Crystal, System, Functional, F_restoring on MoCl at t = 146.63 fs [eV/Å], F_restoring on MoCl at t = 186.82 fs [eV/Å], F_restoring on MoCl at t = 235.14 fs [eV/Å]
initially clean Mo(110) with 3.6 Cl atoms added per nm², "recoil ejection of MoCl from the surface, kick along the outward normal to the group MoCl as a whole with ligands that it shared with its neighbours, which has 10 Mo-Mo and 2 Cl-Mo bonds to the surface and whose Mo lies 1.92 Å below the highest atom, 0.84 nm² cell at 0 K, one trajectory after a recoil of 9.604 eV", r2SCAN molecular dynamics, 1.20, 0.60, 0.27